First-principles data

Compound & Space group & Theory & Result & lab value \\
\hline
Sn2PbGeSeTe3 & Pm & PBEsol & ρ 6.859 g/cc; average nearest-neighbor distance 2.932 Å; a-axis lattice constant 7.573 Å; b-axis length 4.341 Å; cell length c 14.64 Å; lattice parameter β (conventional cell) 99.88 deg & - \\
ordered Mg$_{0.25}$Hg$_{0.25}$Zn$_{0.5}$Te$_{0.75}$Se$_{0.25}$ & Cm & HSE06 & ρ 5.662 g/cc; average nearest-neighbor distance 2.603 Å; a-axis lattice constant 8.763 Å; b-axis length 8.722 Å; cell length c 7.647 Å; lattice parameter β (conventional cell) 124.9 deg & - \\
Ti2V2SiC2 & C2/m & r2SCAN & ρ 4.467 g/cc; average nearest-neighbor distance 2.095 Å; a-axis lattice constant 12.22 Å; b-axis length 2.977 Å; cell length c 5.278 Å; lattice parameter β (conventional cell) 104.8 deg & - \\
Na$_{2}$AgBi$_{3}$ZrS$_{8}$ & C2/m & HSE06 & ρ 5.145 g/cc; average nearest-neighbor distance 2.712 Å; a-axis lattice constant 13.72 Å; b-axis length 7.967 Å; cell length c 8.103 Å; lattice parameter β (conventional cell) 124.7 deg & - \\
NaAg$_{2}$PS$_{4}$ & I$\bar{4}$2m & PBEsol & ρ 3.807 g/cc; average nearest-neighbor distance 2.267 Å; a-axis lattice constant 6.077 Å; cell length c 9.402 Å; average bond length from Ag to its 4 closest atoms 2.499 Å & - \\
ordered SrAl$_{0.75}$In$_{0.25}$ & Pm & r2SCAN & ρ 2.966 g/cc; average nearest-neighbor distance 3.034 Å; a-axis lattice constant 7.922 Å; b-axis length 4.567 Å; cell length c 8.855 Å; lattice parameter β (conventional cell) 107.3 deg & - \\
ordered Al$_{0.75}$Ga$_{0.25}$P$_{0.5}$As$_{0.5}$ & I4/mmm & PBEsol & ρ 4.378 g/cc; average nearest-neighbor distance 2.572 Å; a-axis lattice constant 5.156 Å; cell length c 10.35 Å; average bond length from Al to its 6 closest atoms 2.578 Å; average bond length from Ga to its 6 closest atoms 2.589 Å & - \\
ordered ScIn$_{0.5}$Ga$_{0.5}$O$_{3}$ & R$\bar{3}$ & PBEsol & ρ 5.094 g/cc; average nearest-neighbor distance 2.034 Å; a-axis lattice constant 5.281 Å; cell length c 15.00 Å; average bond length from In to its 6 closest atoms 2.178 Å; average bond length from Ga to its 6 closest atoms 2.013 Å & - \\
Ag$_{6}$Au$_{2}$Al & Immm & r2SCAN & ρ 11.57 g/cc; average nearest-neighbor distance 2.782 Å; a-axis lattice constant 4.189 Å; b-axis length 8.484 Å; cell length c 8.629 Å; average bond length from Ag to its 12 closest atoms 2.890 Å & - \\
Y$_{4}$Sb$_{2}$PBi & P4/mmm & r2SCAN & ρ 6.075 g/cc; average nearest-neighbor distance 3.061 Å; a-axis lattice constant 6.121 Å; cell length c 6.122 Å; average bond length from Sb to its 6 closest atoms 3.061 Å; average bond length from P to its 6 closest atoms 3.061 Å & - \\
Nb$_{2}$O$_{5}$ & Pmmn & HSE06+D3 & ρ 4.588 g/cc; average nearest-neighbor distance 1.844 Å; a-axis lattice constant 3.797 Å; b-axis length 12.86 Å; cell length c 3.940 Å; average bond length from Nb to its 5 closest atoms 1.957 Å & Nb2O5 (phase not stated): density 4.47 g/cm³ (given as specific gravity) \\
Lu$_{2}$Sc$_{4}$Zn$_{5}$Si & C2/m & r2SCAN & ρ 6.415 g/cc; average nearest-neighbor distance 2.863 Å; a-axis lattice constant 14.33 Å; b-axis length 4.755 Å; cell length c 6.722 Å; lattice parameter β (conventional cell) 90.19 deg & - \\
WO$_{3}$ & Cc & PBEsol & ρ 6.923 g/cc; a-axis lattice constant 9.328 Å; b-axis length 5.400 Å; cell length c 5.423 Å; lattice parameter β (conventional cell) 125.5 deg & WO3 (P21/c): density 7.16 g/cm³ (specific gravity) \\
La$_{2}$Fe$_{4}$AsPN$_{2}$ & Amm2 & r2SCAN & ρ 6.928 g/cc; average nearest-neighbor distance 2.196 Å; a-axis lattice constant 7.311 Å; b-axis length 3.730 Å; cell length c 11.16 Å; average bond length from P to its 6 closest atoms 2.400 Å & - \\
Ru$_{3}$WNi$_{2}$Cu$_{2}$Al$_{8}$ & Fmmm & r2SCAN & ρ 7.473 g/cc; average nearest-neighbor distance 2.545 Å; a-axis lattice constant 6.206 Å; b-axis length 11.33 Å; cell length c 11.97 Å; average bond length from Ru to its 14 closest atoms 2.749 Å & - \\
Pd$_{2}$Pt$_{7}$AuAg & Cm & r2SCAN & ρ 18.25 g/cc; average nearest-neighbor distance 2.757 Å; a-axis lattice constant 14.40 Å; b-axis length 3.915 Å; cell length c 6.270 Å; lattice parameter β (conventional cell) 104.2 deg & - \\
Y$_{5}$IrRhO$_{12}$ & C2 & PBEsol & ρ 6.298 g/cc; average nearest-neighbor distance 2.105 Å; a-axis lattice constant 12.21 Å; b-axis length 5.898 Å; cell length c 7.138 Å; lattice parameter β (conventional cell) 107.1 deg & - \\
ScRh$_{2}$Pt$_{2}$In$_{3}$ & Cm & r2SCAN & ρ 12.08 g/cc; average nearest-neighbor distance 2.789 Å; average bond length from Rh to its 8 closest atoms 2.822 Å; average bond length from Pt to its 8 closest atoms 2.822 Å & - \\
CoNi$_{2}$B & P1 & r2SCAN & ρ 8.484 g/cc; a-axis lattice constant 4.140 Å; b-axis length 6.276 Å; cell length c 6.310 Å & - \\
Y$_{4}$CoIrPd & P2/m & r2SCAN & ρ 7.594 g/cc; average nearest-neighbor distance 2.904 Å; a-axis lattice constant 8.307 Å; b-axis length 4.795 Å; cell length c 8.307 Å; lattice parameter β (conventional cell) 109.5 deg & - \\
ordered Sn$_{0.25}$Ge$_{0.5}$Si$_{0.25}$O$_{2}$ & P2/m & r2SCAN & ρ 6.070 g/cc; average nearest-neighbor distance 1.860 Å; a-axis lattice constant 4.412 Å; b-axis length 2.909 Å; cell length c 8.953 Å; lattice parameter β (conventional cell) 90.20 deg & - \\
CuAgIn$_{2}$Te$_{4}$ & Pm & r2SCAN & ρ 5.854 g/cc; average nearest-neighbor distance 2.683 Å; average bond length from Ag to its 4 closest atoms 2.780 Å; average bond length from Cu to its 4 closest atoms 2.598 Å & - \\
TaVPt$_{4}$Ni$_{2}$ & C222 & r2SCAN & ρ 16.66 g/cc; average nearest-neighbor distance 2.659 Å; average bond length from Ta to its 12 closest atoms 2.717 Å; average bond length from V to its 12 closest atoms 2.705 Å & - \\
Ti$_{2}$ZrS$_{3}$Se$_{3}$ & R3 & HSE06+D3 & ρ 4.360 g/cc; average nearest-neighbor distance 2.475 Å; a-axis lattice constant 6.146 Å; cell length c 18.17 Å; average bond length from Ti to its 6 closest atoms 2.487 Å & - \\
La$_{4}$Pt$_{4}$MgIn & P4/m & r2SCAN & ρ 9.862 g/cc; average nearest-neighbor distance 2.988 Å; a-axis lattice constant 7.931 Å; cell length c 3.949 Å; average bond length from In to its 4 closest atoms 3.193 Å; average bond length from Mg to its 4 closest atoms 2.989 Å & - \\
LaPtAu$_{3}$ & Imm2 & PBEsol & ρ 15.06 g/cc; average nearest-neighbor distance 2.685 Å; a-axis lattice constant 4.850 Å; b-axis length 6.629 Å; cell length c 6.343 Å; average bond length from Au to its 9 closest atoms 2.952 Å & - \\
Cu$_{3}$AgSb$_{4}$ & Cm & PBEsol & ρ 8.474 g/cc; average nearest-neighbor distance 2.636 Å; a-axis lattice constant 7.774 Å; b-axis length 7.996 Å; cell length c 5.344 Å; lattice parameter β (conventional cell) 112.0 deg & - \\
MnAu$_{6}$CdAg & Cm & PBEsol & ρ 15.95 g/cc; average nearest-neighbor distance 2.837 Å; a-axis lattice constant 9.161 Å; b-axis length 4.021 Å; cell length c 8.714 Å; lattice parameter β (conventional cell) 109.0 deg & - \\
Y$_{5}$ScNi$_{2}$Zn$_{4}$ & C2/m & r2SCAN & ρ 5.801 g/cc; average nearest-neighbor distance 2.911 Å; a-axis lattice constant 9.918 Å; b-axis length 6.932 Å; cell length c 7.642 Å; lattice parameter β (conventional cell) 108.9 deg & - \\
CsKZn2SbP & C2/m & r2SCAN & ρ 4.205 g/cc; average nearest-neighbor distance 2.818 Å; a-axis lattice constant 23.57 Å; b-axis length 4.302 Å; cell length c 7.478 Å; lattice parameter β (conventional cell) 108.4 deg & - \\
In$_{3}$Ga$_{3}$P$_{2}$Sb$_{3}$As & P1 & r2SCAN & ρ 5.286 g/cc; average nearest-neighbor distance 2.542 Å; a-axis lattice constant 6.031 Å; b-axis length 6.081 Å; cell length c 9.526 Å; average bond length from Sb to its 4 closest atoms 2.707 Å & - \\
Co$_{8}$C$_{3}$N & C2/m & r2SCAN & ρ 8.078 g/cc; average nearest-neighbor distance 1.875 Å; a-axis lattice constant 8.598 Å; b-axis length 5.691 Å; cell length c 6.122 Å; lattice parameter β (conventional cell) 134.3 deg & - \\